Simulation summary

Formula  System  Functional  Remark  Segregation energy at the most stable site, relative to a substitutional site in bulk Al (negative = favorable segregation) [eV]
Mg-doped Σ3 (112)[11̄0] symmetric tilt grain boundary of fcc Al  one solute atom per 0.78 nm²  DFT-PBEsol  the same calculation in r2SCAN missed its lab check  -0.21